Simulation summary

Calculations on rhombohedral Sb2TeSe2 in R3m, no. 160 with r²SCAN+rVV10 yield a crystal density of 6.03 g/cc, an E_hull (compound itself excluded from the hull) of 10 meV/atom and an E_coh per atom of 2.91 eV atom⁻¹.
Calculations on α-MoO3 in Pnma with r2SCAN yield a crystal density of 4.60 g/cc and an E_coh per atom of 5.58 eV atom⁻¹. In experiments on it, the density is 4.7 g/cm³ (given as relative density) and the cohesive energy is 2136 kJ/mol (orthorhombic, atomization energy at 0 K).
Calculations on tetragonal KN3 in I4/mcm with r2SCAN yield a crystal density of 2.06 g/cc, an E_hull (compound itself excluded from the hull) of -30 meV/atom and an E_coh per atom of 4.00 eV atom⁻¹. Experimentally, it has a density of 2.038 g/cm³.
Calculations on Mg15PdS16 in Im-3m with r²SCANh yield a crystal density of 2.92 g/cc and an E_hull (compound itself excluded from the hull) of 37 meV/atom.
With r²SCAN+rVV10, we obtain for CuCdAlS3 in Cm a crystal density of 4.09 g/cc, an E_hull (compound itself excluded from the hull) of 26 meV/atom and an E_coh per atom of 3.95 eV atom⁻¹.
Calculations on tetragonal Be2TeSe in I-42d, no. 122 with r2SCAN yield a crystal density of 4.71 g/cc, an E_hull (compound itself excluded from the hull) of 28 meV/atom and an E_coh per atom of 3.77 eV atom⁻¹.
Calculations on hexagonal La23ZrAl72 in P-6m2, no. 187 with r2SCAN yield a crystal density of 4.08 g/cc, an E_hull (compound itself excluded from the hull) of 11 meV/atom, an E_coh per atom of 4.17 eV atom⁻¹ and a total density of states (TDOS) at EF of 0.36 per eV per atom.
With r²SCAN+rVV10, we obtain for Ge3Se4 in P-1 a crystal density of 4.98 g/cc, an E_hull (compound itself excluded from the hull) of 79 meV/atom and an E_coh per atom of 3.46 eV atom⁻¹.
Calculations on tetragonal Ti4AlGe7 in I-4m2, no. 119 with r²SCAN+rVV10 yield a crystal density of 6.38 g/cc, an E_hull (compound itself excluded from the hull) of -2 meV/atom, an E_coh per atom of 4.80 eV atom⁻¹ and a total density of states (TDOS) at EF of 0.22 per eV per atom.
With r2SCAN, we obtain for monoclinic BWO (Bi2WO6) in C2/m, no. 12 a crystal density of 9.31 g/cc, an E_hull (compound itself excluded from the hull) of 22 meV/atom and an E_coh per atom of 5.11 eV atom⁻¹. Measurements on Bi2WO6 (Pca21) find a density of 9.5 g/cm³.
Calculations on ScPt8 in I4/mmm with r2SCAN yield a crystal density of 19.13 g/cc, an E_hull (compound itself excluded from the hull) of -16 meV/atom, an E_coh per atom of 6.01 eV atom⁻¹ and a total density of states (TDOS) at EF of 1.04 per eV per atom.
With r²SCAN+rVV10, we obtain for orthorhombic Sr2HfS4 in Pbca, no. 61 (no spin) a crystal density of 4.46 g/cc and an E_coh per atom of 5.43 eV atom⁻¹.
Calculations on LaGe in Pnma with r2SCAN yield a crystal density of 6.51 g/cc, an E_hull (compound itself excluded from the hull) of 14 meV/atom, an E_coh per atom of 4.83 eV atom⁻¹ and a total density of states (TDOS) at EF of 0.74 per eV per atom.
With r2SCAN, we obtain for Ti3Mn in Immm a crystal density of 5.44 g/cc, an E_hull (compound itself excluded from the hull) of 2 meV/atom, an E_coh per atom of 4.38 eV atom⁻¹ and a total density of states (TDOS) at EF of 0.66 per eV per atom.
Calculations on FeCo3Ge in Cmcm with r2SCAN yield a crystal density of 8.86 g/cc, an E_hull (compound itself excluded from the hull) of 37 meV/atom, an E_coh per atom of 4.67 eV atom⁻¹ and a total density of states (TDOS) at EF of 0.52 per eV per atom.
With r2SCAN, we obtain for monoclinic Cd31MnO16Te16 in C2, no. 5 a crystal density of 6.40 g/cc, an E_hull (compound itself excluded from the hull) of 137 meV/atom and an E_coh per atom of 2.65 eV atom⁻¹.
With r²SCAN+D4, we obtain for Te3SeO8 in P-1 a crystal density of 5.55 g/cc and an E_hull (compound itself excluded from the hull) of -5 meV/atom.
Calculations on tetragonal PuCo2B2 in I4/mmm, no. 139 with r2SCAN yield a crystal density of 10.60 g/cc, an E_hull (compound itself excluded from the hull) of -24 meV/atom, an E_coh per atom of 5.42 eV atom⁻¹ and a total density of states (TDOS) at EF of 0.74 per eV per atom.
Calculations on rhombohedral Fe3AlGe in R-3m, no. 166 with r2SCAN yield a crystal density of 6.48 g/cc, an E_hull (compound itself excluded from the hull) of 86 meV/atom, an E_coh per atom of 4.36 eV atom⁻¹ and a total density of states (TDOS) at EF of 0.30 per eV per atom.
Calculations on cubic La3YO6 in Ia-3, no. 206 with r2SCAN yield a crystal density of 5.70 g/cc and an E_coh per atom of 7.00 eV atom⁻¹.
Calculations on MgZr5Al3 in P63/mcm with r2SCAN yield a crystal density of 5.12 g/cc, an E_hull (compound itself excluded from the hull) of 16 meV/atom, an E_coh per atom of 4.94 eV atom⁻¹ and a total density of states (TDOS) at EF of 0.76 per eV per atom.
With r2SCAN, we obtain for tetragonal ScCo2B2 in I4/mmm, no. 139 a crystal density of 6.07 g/cc, an E_hull (compound itself excluded from the hull) of -12 meV/atom, an E_coh per atom of 5.73 eV atom⁻¹ and a total density of states (TDOS) at EF of 0.36 per eV per atom.
With r2SCAN, we obtain for Nd2Mo3O12 in Pbcn a crystal density of 3.28 g/cc and an E_hull (compound itself excluded from the hull) of 45 meV/atom. Experimentally, Nd2Mo3O12 (phase not stated) has a density of 5.14 g/cm³.
Calculations on ThSi2-type yttrium disilicide with r2SCAN yield a crystal density of 4.19 g/cc, an E_hull (compound itself excluded from the hull) of 80 meV/atom, an E_coh per atom of 5.05 eV atom⁻¹ and a total density of states (TDOS) at EF of 0.41 per eV per atom. Experimentally, it has a density of 4.39 g/cm³ (tetragonal, theoretical density).
With r²SCAN+rVV10, we obtain for Cu2MgSnTe4 in I-42m a crystal density of 5.49 g/cc, an E_hull (compound itself excluded from the hull) of 28 meV/atom and an E_coh per atom of 3.30 eV atom⁻¹.
Calculations on monoclinic GaRuO4 in P2_1/c, no. 14 with r2SCAN yield a crystal density of 6.29 g/cc, an E_hull (compound itself excluded from the hull) of 5 meV/atom and an E_coh per atom of 4.88 eV atom⁻¹.
With r2SCAN, we obtain for monoclinic Zn24Ga23AlO24N24 in Cm, no. 8 a crystal density of 5.81 g/cc, an E_hull (compound itself excluded from the hull) of 77 meV/atom and an E_coh per atom of 4.09 eV atom⁻¹.
With r2SCAN, we obtain for tetragonal MgAl2GeN4 in I-42m, no. 121 a crystal density of 3.89 g/cc, an E_hull (compound itself excluded from the hull) of 37 meV/atom and an E_coh per atom of 5.13 eV atom⁻¹.
With r2SCAN, we obtain for orthorhombic strontium thioaluminate (SrAl2S4) in Cccm, no. 66 a crystal density of 2.70 g/cc, an E_hull (compound itself excluded from the hull) of 9 meV/atom and an E_coh per atom of 4.66 eV atom⁻¹.
Calculations on Sc4CS2 in Cmmm with r2SCAN yield a crystal density of 3.30 g/cc, an E_hull (compound itself excluded from the hull) of 38 meV/atom, an E_coh per atom of 5.72 eV atom⁻¹ and a total density of states (TDOS) at EF of 0.45 per eV per atom.
With LAK, we obtain for FeTe2 in Pnnm a crystal density of 6.20 g/cc and a total density of states (TDOS) at EF of 0.12 per eV per atom. In the lab, FeTe2 (frohbergite, Pnnm) shows a density of 8.094 g/cm³ (X-ray).
With LDA, we obtain for B1 hafnium mononitride a crystal density of 14.34 g/cc, an E_hull (compound itself excluded from the hull) of 16 meV/atom and a total density of states (TDOS) at EF of 0.29 per eV per atom. When it is measured, the density is 14 g/cm³.